[PET-OMAD-S (machine-learned potential)] HfVNb2N4 (P2/m), +1.6% biaxial strain in the (100) plane: strain energy = 6.607 meV/atom, mean in-plane stress (negative in compression) = 6.043 GPa
[DFT-PBE] WC-type tungsten mononitride (remark: without LO-TO splitting): maximum zone-center phonon frequency (no LO-TO splitting) = 456 cm-1